Calculated properties

Formula & System & Functional & Remark & Result \\
\hline
BC* → B* + C* on the Mo(110) surface & - & harmonic transition-state theory on rev-vdW-DF2 & this method missed its lab check on barriers & log10(k$_f$/s⁻¹) at 200 °C 0.3; log10(k$_f$/s⁻¹) at 300 °C 2.6; log10(k$_f$/s⁻¹) at 400 °C 4.2; log10(k$_{rev}$/s⁻¹) at 300 °C, per site at unit coverages 5.9 \\
detachment of CH$_3$CH from surface-bound Ru(CH$_3$CH), with both CH$_3$CH and Ru staying adsorbed, on Ru(10-15) & - & harmonic transition-state theory on r2SCAN+rVV10//rev-vdW-DF2 & the same calculation in rev-vdW-DF2 missed its lab check on barriers & log10(k$_f$/s⁻¹) at 200 °C 4.5; log10(k$_f$/s⁻¹) at 300 °C 6.0; log10(k$_f$/s⁻¹) at 400 °C 7.0; log10(k$_{rev}$/s⁻¹) at 300 °C, per site at unit coverages 7.0 \\
scission of surface-bound CHCHC into surface-bound CHC and CH on Rh(111) & - & harmonic transition-state theory on r2SCAN+rVV10//rev-vdW-DF2 & the same calculation in rev-vdW-DF2 missed its lab check on barriers; the slab's lower magnetic state isn't used & log10(k$_f$/s⁻¹) at 200 °C 1.5; log10(k$_f$/s⁻¹) at 300 °C 3.6; log10(k$_f$/s⁻¹) at 400 °C 5.1; log10(k$_{rev}$/s⁻¹) at 300 °C, per site at unit coverages 1.2 \\
the reaction C2H4* + O* → CH2CH* + OH* on Ir(111) & - & harmonic transition-state theory on RPBE//rev-vdW-DF2 & - & log10 of the forward rate constant in s⁻¹ at 200 °C, per site at unit coverages 0.2; log10 of the forward rate constant in s⁻¹ at 300 °C, per site at unit coverages 2.4; log10 of the forward rate constant in s⁻¹ at 400 °C, per site at unit coverages 3.9; log10(k$_{rev}$/s⁻¹) at 300 °C, per site at unit coverages 3.6 \\
the reaction SiHI2* → SiHI* + I* on Si-terminated CoSi2(111) & - & harmonic transition-state theory on optB88-vdW//rev-vdW-DF2 & the same calculation in rev-vdW-DF2 missed its lab check on barriers & log10(k$_f$/s⁻¹) at 200 °C 11.8; log10(k$_f$/s⁻¹) at 300 °C 11.9; log10(k$_f$/s⁻¹) at 400 °C 12.0; log10(k$_{rev}$/s⁻¹) at 300 °C, per site at unit coverages 8.4 \\
AlBr$_2$Cl(ads) → AlBrCl(ads) + Br(ads) on Al-terminated Al$_3$Ti(110) & - & harmonic transition-state theory on r2SCAN+rVV10//rev-vdW-DF2 & the same calculation in rev-vdW-DF2 missed its lab check on barriers & log10(k$_f$/s⁻¹) at 200 °C 11.0; log10(k$_f$/s⁻¹) at 300 °C 11.2; log10(k$_f$/s⁻¹) at 400 °C 11.4; log10(k$_{rev}$/s⁻¹) at 300 °C, per site at unit coverages 11.8; log₁₀ of the surface reaction probability per collision from the gas phase at 300 °C 0.0 \\
step in which adsorbed Ti(NH)F$_4$ and adsorbed H react to give adsorbed Ti(NH)F$_3$ and adsorbed HF on N/Ti-terminated TiN(100) & - & harmonic transition-state theory on rev-vdW-DF2 & this method missed its lab check on barriers; a reactant or product has no intact minimum & log10 of the forward rate constant in s⁻¹ at 200 °C, per site at unit coverages -2.0; log10 of the forward rate constant in s⁻¹ at 300 °C, per site at unit coverages 0.7; log10 of the forward rate constant in s⁻¹ at 400 °C, per site at unit coverages 2.5 \\
reaction SiClF$_3$(a) → SiF$_3$(a) + Cl(a) on RhSi(011) in the MnP structure with Si termination (axes b < a < c) & - & harmonic transition-state theory on rev-vdW-DF2 & this method missed its lab check on barriers & log10(k$_f$/s⁻¹) at 200 °C 5.0; log10(k$_f$/s⁻¹) at 300 °C 6.3; log10(k$_f$/s⁻¹) at 400 °C 7.1; log10(k$_{rev}$/s⁻¹) at 300 °C, per site at unit coverages -4.2; log₁₀ of the surface reaction probability per collision from the gas phase at 300 °C -7.1 \\
reaction Ru(dmbd)(CO)* → Ru(CO)* + dmbd* on Ru/Si-terminated CsCl-type RuSi(110) & dmbd: 2,3-dimethylbutadiene & harmonic transition-state theory on r2SCAN+rVV10//rev-vdW-DF2 & the same calculation in rev-vdW-DF2 missed its lab check on barriers & log10(k$_f$/s⁻¹) at 200 °C -6.4; log10(k$_f$/s⁻¹) at 300 °C -2.7; log10(k$_f$/s⁻¹) at 400 °C -0.2; log10(k$_{rev}$/s⁻¹) at 300 °C, per site at unit coverages 6.7 \\
the reaction Cu(iPr-amd)* → Cu* + iPr-amd* on Al-terminated θ-CuAl2(001) & iPr-amd: N,N'-diisopropylacetamidinate & harmonic transition-state theory on optB88-vdW//rev-vdW-DF2 & the same calculation in rev-vdW-DF2 missed its lab check on barriers; the saddle has no imaginary mode on a rigid slab & log10(k$_f$/s⁻¹) at 200 °C 6.4; log10(k$_f$/s⁻¹) at 300 °C 7.4; log10(k$_f$/s⁻¹) at 400 °C 8.2; log₁₀ of the surface reaction probability per collision from the gas phase at 300 °C 0.0 \\
the reaction TiF4* + SiCl3* → TiF3* + SiCl3F* on Si-terminated C54-TiSi2(111) & - & harmonic transition-state theory on r2SCAN+rVV10//rev-vdW-DF2 & the same calculation in rev-vdW-DF2 missed its lab check on barriers; a lower path, on which other bonds change too, may exist; further bonds break past the saddle & log10 of the forward rate constant in s⁻¹ at 200 °C, per site at unit coverages -3.8; log10 of the forward rate constant in s⁻¹ at 300 °C, per site at unit coverages -1.3; log10 of the forward rate constant in s⁻¹ at 400 °C, per site at unit coverages 0.4; log10(k$_{rev}$/s⁻¹) at 300 °C, per site at unit coverages -0.9 \\
CH$_3$CC(ads) → CH$_2$CC(ads) + H(ads) on Si-terminated NbSi$_2$(10-12) & - & harmonic transition-state theory on rev-vdW-DF2 & this method missed its lab check on barriers & log10(k$_f$/s⁻¹) at 200 °C 1.9; log10(k$_f$/s⁻¹) at 300 °C 3.8; log10(k$_f$/s⁻¹) at 400 °C 5.1; log10(k$_{rev}$/s⁻¹) at 300 °C, per site at unit coverages 5.3 \\